First-principles data

We ran r2SCAN on InWMoO4 [P1] and found that its mean atomic volume is 15 A^3/atom.
We ran LDA on AcSnGe [Cmcm] and found that its mean atomic volume is 28 A^3/atom.
We ran r2SCAN on LiY5Al3 [P63/mcm] and found that its mean atomic volume is 26 A^3/atom.
When Re2Pt2N [P63/mmc] is calculated with r2SCAN, the mean atomic volume is 13 A^3/atom.